First-principles data

crystal; symmetry; system; method; remark; result
(110) surface of germanium with every outermost atom terminated by a single hydrogen atom; -; "etch step (*Ge)(*GeH)GeF2 + HF(g) + HF(g) → (*Ge)GeF3 + *GeH2 + HF(g) (HF breaking the Ge-Ge chain bond, with a second HF as the proton's relay; once the site has reacted with 1 HF), 1.36 nm² supercell"; r2SCAN+rVV10; -; "Ge-F distance at the transition state (a bond that the reaction forms) 2.00 Å; F-H distance at the transition state (a bond that the reaction forms) 1.17 Å; Ge-H distance at the transition state (a bond that the reaction forms) 1.76 Å; transition-state F-H bond length, shorter of the two bonds broken 1.10 Å; transition-state F-H bond length, longer of the two bonds broken 1.22 Å; scissile Ge–Ge bond length in the transition-state geometry 3.03 Å"
Sc-Al compound ScAl; Pm-3m, #221; hafnium diffusion by exchange with a vacancy, on the Sc sublattice, in a pair with one Sc vacancy; r2SCAN; "this method missed its lab check; the whole cell distorts, so it may depend on the cell's size"; E_a for diffusion at constant c_v 1.66 eV
Fe 6-mer on monolayer hexagonal BN; -; lowest-energy structure found, unreacted with the surface; PBEsol; the same calculation in r2SCAN+rVV10 missed its lab check; "E_b = [n E_adatom/slab − E_cluster/slab − (n − 1) E_slab]/n 2.70 eV; ΔE for detaching one adatom to infinite separation on the surface 3.98 eV; excess energy per atom relative to the bulk metal 2.39 eV; average binding energy per atom of the supported cluster, free-atom reference (positive = bound) 3.27 eV; E_4 + E_2 − E_N (adsorbed clusters, N the total number of atoms) 5.07 eV; E_3 + E_3 − E_N (adsorbed clusters, N the total number of atoms) 4.51 eV"
Ni adatom on a freestanding GaTe monolayer; -; -; HSE06; "the same atoms are lower as another defect; such sites, shapes and spins missed their lab check"; "total spin magnetisation (q = +1) 1 μ_B; nearest-neighbour Ni–Ga distance in charge state +1 2.42 Å; height of the Ni atom above the outermost atomic plane (q = +1) 0.96 Å; Bader charge of the Ni atom in charge state +1 0.30 e; total spin magnetisation (q = 0) 0.0 μ_B; nearest-neighbour Ni–Ga distance in charge state 0 2.14 Å"
metal stack of fcc Ir(111), 7 atomic planes of hexagonal close-packed Ru(0001), and fcc Ir(111); -; listed from the bottom up, strained by up to 0.4%, close-packed rows parallel, the two leads twinned; PBEsol + spin-orbit coupling + Landauer transport; "the same calculation in r2SCAN missed its lab check on sharp joins of pure metals; an idealized interface"; "areal resistance 0.494 fΩ m²; mean electron reflectivity 47.4 %; Landauer conductance per unit area 0.9590 ×10¹⁵ S/m²"
a single Ni adatom on Ag(111) under 1.5% of biaxial compression; -; -; r2SCAN+rVV10; not checked against measurements; minimum activation energy for surface diffusion by hopping 0.067 eV
splitting of Ru(CO)5* into Ru(CO)4* and CO* on the (0001) face of ruthenium with preadsorbed hydrogen at 7.5 × 10¹⁴ cm⁻²; -; 1.59 nm² surface supercell; harmonic transition-state theory on rev-vdW-DF2; "this method missed its lab check on clean surfaces' barriers; may be too fast, as any rise to the separated fragments isn't counted"; log10 of the reactive sticking coefficient at 300 °C, neglecting site blocking by the layer 0.0
bare Al(111) surface; -; "band of the antisymmetric N-C stretch of CH3 bonded to N (mixed with the rock of CH3 bonded to N; the higher in wavenumber of 2 such; 4 modes per cell) at the reacting site after the step Hf(NMe2)4 → Hf(NMe2)3* + NMe2*, 1.1 nm² supercell"; rev-vdW-DF2; the product may have lower forms; mean bond length ⟨r⟩ of the stretching bonds 1.457 Å
(0001) surface of fluorinated α-Al2O3, 15.3 F atoms/nm²; -; ligand transfer F* + GaCl3 → Cl* + GaFCl2, which hands Cl to a top Al atom (originally bonded to 3 O and 3 F), surface unit cell of 1.37 nm²; RPBE//r2SCAN+rVV10; "not checked against measurements; a surface atom is also pulled from its site"; energy of reaction from the isolated reactants to the adsorbed products, without desorption 2.00 eV
gaseous InCp3⁺; -; doublet, cation of: tris(cyclopentadienyl)indium; ωB97X-D3(BJ); -; "charge on the In atom from Hirshfeld population analysis (HPA) 0.60 e; least positive Hirshfeld charge on one cyclopentadienyl ligand 0.01 e; most positive Hirshfeld charge on one cyclopentadienyl ligand 0.38 e; Hirshfeld spin population on the In atom 0.01; lowest Hirshfeld spin population on one cyclopentadienyl ligand -0.01; highest Hirshfeld spin population on one cyclopentadienyl ligand 0.97"
HfSiO4 (hafnium orthosilicate); I41/amd, #141; pair made of a fluorine-for-oxygen substitution and antisite silicon on the hafnium sublattice, charge +2, spin 1/2, about C1 symmetry, nucleus: Si with 4 O at 1.57 to 1.67 Å, 1.67 Å from the atom with the most spin; HSE06; the isotropic part lacks core polarization; "²⁹Si isotropic hyperfine coupling constant 28.4 MHz; anisotropic HF interaction constant b for ²⁹Si (defined by A∥ = a + 2b) -0.74 MHz"
gas-phase reaction MoCl6 + NH3 → MoCl5(NH2) + HCl; -; -; transition-state theory on r2SCAN-D4//PBE0-D3(BJ); "not checked against measurements; the barrier from the reactants' complex may be much higher"; "decadic logarithm of the rate per molecule (s⁻¹) at T = 200 °C with 100 Pa of the co-reactant -2.3; decadic logarithm of the rate per molecule (s⁻¹) at T = 300 °C with 100 Pa of the co-reactant -1.3; decadic logarithm of the rate per molecule (s⁻¹) at T = 400 °C with 100 Pa of the co-reactant -0.6"
Nb2N (diniobium nitride); P-31m, #162; diffusion of interstitial vanadium; RPBE on r2SCAN geometries; not checked against measurements; "barrier to migration parallel to the (001) plane 0.40 eV; upper limit on the migration energy for diffusion in all three dimensions 0.56 eV; solution energy at the highest saddle point, relative to bulk V 6.04 eV; energy of the true interstitial relative to the lowest-energy configuration, in which it occupies a host site 0.00 eV; direct interstitial hopping barrier (no intermediate substitutional configuration) 0.40 eV"
Al(CH3)3 adsorbed on Al-terminated Al3Ta(110) precovered with 8.6 Cl per nm²; -; 1.4 nm² cell; rev-vdW-DF2; "this method missed its lab check on clean surfaces; the surface itself rearranges; the layer rearranges into a lower form than its reference; an adsorbed state may be short-lived; the layer has a lower arrangement that the search missed; may include a further rebuilding of the surface; it binds differently on the clean surface"; weakening of adsorption relative to the clean surface (positive if weaker) 0.64 eV
low-density amorphous InGaZnO4 (5.53 g/cm³); -; "O atom (neighbours Ga at 1.81 Å (which has 4 O), Ga at 1.86 Å (3 O), In at 2.14 Å (6 O); 3.06 Å from the defect) at an O vacancy (charge 0; the missing O was bonded to 1 Ga and 2 Zn; nearest metals Ga at 1.4 Å, Zn at 1.8 Å, Ga at 2.9 Å, Zn at 3.1 Å and Ga at 3.8 Å), broadening of 1 eV, energy axis shifted so the ZnO peak matches experiment"; r2SCAN with a full core hole; "not checked against measurements; a learned potential made the glass"; "O K-edge XANES peak height (absolute cross section, peak 1 of 3) 0.70 Mb; σ_abs at O K-edge peak 2 of 3 1.10 Mb; O K-edge absorption cross section at the 3rd of 3 peaks 0.38 Mb"
HfB2 (hafnium diboride); P6/mmm, #191; AlB2-type crystal, [1-100] shear loading on (0001), cell otherwise free to relax; r2SCAN; past the first instability in r2SCAN; "elastic strain energy per atom at a shear strain of 24.5% 408.6 meV/atom; elastic strain energy per atom at a shear strain of 28% 503.7 meV/atom; elastic strain energy per atom at a shear strain of 31.5% 597.9 meV/atom"
chd* → cyclo[CH2CHCHCHCHCH]* + H* on Mo(110) at a C6H6 precoverage of 1.7 nm⁻²; -; 1.75 nm² cell, chd: 1,3-cyclohexadiene; optB88-vdW//rev-vdW-DF2; "the same calculation in rev-vdW-DF2 missed its lab check on clean surfaces' barriers; any barrier to entering the layer is left out"; E_TS relative to the gas-phase reactant -2.12 eV
Tl-doped GaAs (F-43m, 3.4×10²⁰ cm⁻³, 1.56% of Ga sites substituted); -; periodically repeated neutral dopants, lattice constants fixed at the undoped r2SCAN values, no SOC; LAK on r2SCAN geometries; the same calculation in HSE06 missed its lab check; calculated change in the gap between the host-like VBM and CBM on doping -0.029 eV
α-quartz silicon dioxide; P3221, #154; pair made of a hafnium-for-silicon substitution and sodium in an interstitial position, charge 0, spin 1/2, about C1 symmetry, nucleus: O with 2 Si at 1.62 to 1.63 Å, 3.39 Å from the atom with the most spin; DD-PBE0 on HSE06 geometries; this charge is never the stable one; "isotropic ¹⁷O HFCC -14.0 MHz; anisotropic ¹⁷O hyperfine coupling constant b (A∥ = a + 2b) -1.71 MHz; ¹⁷O quadrupole coupling constant -5.59 MHz; integrated spin magnetization in the atom's Voronoi volume 0.028 electrons"
a shorted capacitor of polar (Pca21) Hf0.5Zr0.5O2 (001) between Ta-ended TaN(111) electrodes; -; 8 cation planes thick, ordered alloy, rock-salt TaN strained to fit the film, abrupt single-domain model, polarization counted from cubic fluorite, with 1/2 F added for each outermost cation at its top interface, at the top electrode; r2SCAN+rVV10; "this method missed its lab check; an electrode reconstructed; includes any change in the interface's bonding"; "electron barrier with polarization pointing away from the electrode minus that with it pointing toward the electrode 0.57 eV; λ_eff 0.045 Å"
[Cu(C2H3O3)(H2O)](aq); -; "distorted T-shaped, singlet, ligand bound by 1 alcohol OH and 1 carboxyl O, protonated at coordinated alcohol O; ligand, in any protonation state: glycolate"; ωB97M-V/SMD//B3LYP-D4 with no outer waters; -; "Wiberg bond index (WBI) for Cu–O(carboxyl) 0.22; WBO(Cu–OH, ligand alcohol) 0.04; Wiberg bond order between Cu and coordinated water 0.19"
InMe3 adsorbed on GaAs(100)-(2×2), ending in As-S pairs; -; not dissociated, surface concentration 0.78E14 cm-2; rev-vdW-DF2//r2SCAN+rVV10; "not checked against measurements; at best metastable, as a reacted form is lower in r2SCAN+rVV10"; adsorption energy, negative when adsorption is favourable -0.79 eV
bixbyite indium(III) oxide; Ia-3, #206; pair made of a fluorine-for-oxygen substitution and a gallium-for-indium substitution, most stable geometry for each charge state; HSE06; not checked against measurements; "ΔE_form at ε_vol = -1.5% (hydrostatic), q = +1, E_F at VBM -99 meV; ΔE_form at ε_vol = +1.5% (hydrostatic), q = +1, E_F at VBM 93 meV; formation energy shift for q = +1 at E_F = E_V under -2% in-plane biaxial strain on (001), energetically preferred orientation -120 meV; formation energy shift for q = +1 at E_F = E_V under +2% in-plane biaxial strain on (001), energetically preferred orientation 134 meV; strain-induced shift in formation energy for the lowest-energy defect orientation, uniaxial stress along [110], -1% strain, q = +1, E_F = E_VBM -27 meV; strain-induced shift in formation energy for the lowest-energy defect orientation, uniaxial stress along [110], +1% strain, q = +1, E_F = E_VBM 14 meV"
amorphous indium gallium zinc oxide with an atomic ratio of In:Ga:Zn = 1:1:4; -; "O atom (bonded to 3 Zn; 3.50 Å from the defect) at an O vacancy with one H 2.9 Å away (charge -1; as H on metal; the missing O was bonded to 4 Zn; the metals nearest to the vacant site are Zn at 1.1 Å, Zn at 1.6 Å, Zn at 2.2 Å, Zn at 3.2 Å and Zn at 3.3 Å)"; HSE06 on r2SCAN geometries; "such values missed their lab check; a learned potential made the glass; metals trap two of the electrons, and in HSE06 such forms are almost never as stable as charge +1; includes a lasting rearrangement of the glass"; ¹⁷O QCC (C_Q) 4.36 MHz
4H-silicon carbide; -; pair made of a scandium-for-silicon substitution and a carbon self-interstitial, 4H polytype, charge -1, on the Si site with 4 C at 1.88 to 1.89 Å and the C site with 4 Si at 1.89 Å, atom: Sc with 6 C at 2.10 to 2.72 Å, part of the defect; HSE06 ΔSCF on r2SCAN geometries; such values missed their lab check, which had only other elements; Sc 2p BE shift referenced to the scandium-on-silicon defect with charge -1 -1.02 eV
Co (cobalt); Fm-3m, #225; (111)[1-10] shear loading, all other σ_ij = 0; RPBE; not checked against measurements; γ_eng at τ_peak 12.2 %
α-AlF3(01-12) with one extra AlF3 formula unit; -; reaction Al* + 3 F* + 2 Hacnac(g) → AlF(acnac)2(g) + 2 HF(g) (acnac = 4-iminopent-2-en-2-olate) at the added Al atom (originally bonded to 5 F), surface unit cell of 1.92 nm²; ωB97M-V//r2SCAN+rVV10; r2SCAN+rVV10 missed its lab check on which materials etch; total reaction energy per atom removed 2.42 eV
diamond (carbon); -; aluminum-vacancy complex, charge 0, spin 1/2, about Cs symmetry, nucleus: C with 3 C at 1.51 to 1.52 Å and 1 Al at 2.06 Å, 2.73 Å from the atom with the most spin, mean of 2 alike; HSE06; -; "A(¹³C) principal value (smallest in magnitude) 55.0 MHz; ¹³C hyperfine tensor eigenvalue with the second-largest absolute value 55.5 MHz; A(¹³C) principal value (largest in magnitude) 147 MHz; core-polarization contribution to the ¹³C isotropic hyperfine coupling constant -34.7 MHz"
gaseous SbCl3(PMe3); -; name: trichloro(trimethylphosphine)antimony; binary-encounter-Bethe (BEB) theory on Hartree-Fock orbitals with an ωB97M-V threshold; this method missed its lab check; maximum of the total ionization cross section σ_ion(E) for electron collisions 25.1 Å²
silicon-I; -; pair made of a zinc substitutional and cobalt in an interstitial position, charge -1, spin 1, about C3v symmetry, nucleus: Si with 4 Si at 2.34 to 2.37 Å, 4.44 Å from the atom with the most spin, mean of 6 alike; HSE06; the isotropic part lacks core polarization; "eigenvalue of A(²⁹Si) closest to zero -4.64 MHz; ²⁹Si principal hyperfine coupling constant (intermediate in magnitude) -4.94 MHz; silicon-29 hyperfine interaction along the principal axis of strongest coupling -6.01 MHz"
β-Ga2O3 (010), clean surface; -; reaction GaCl3(N2H4)* + 3 H* (on O) → Ga vacancy holding 3 H + GaCl3(N2H4)(g) at a top Ga atom (originally bonded to 3 O), surface unit cell of 1.37 nm²; r2SCAN+rVV10; "not checked against measurements; a state may be metastable; the surface is metastable, as it has a lower form"; energy to desorb the etch product 3.92 eV
B-niobium(V) oxide; C2/c, #15; rhodium-for-niobium substitution; r2SCAN; -; "nearest-neighbour Rh–O distance, charge state +2 1.81 Å; displacement of Rh from the lattice site in charge state +2 0.20 Å; nearest-neighbour Rh–O distance, charge state +1 1.80 Å; displacement of Rh from the lattice site in charge state +1 0.18 Å; nearest-neighbour Rh–O distance, charge state -1 1.89 Å; displacement of Rh from the lattice site in charge state -1 0.21 Å"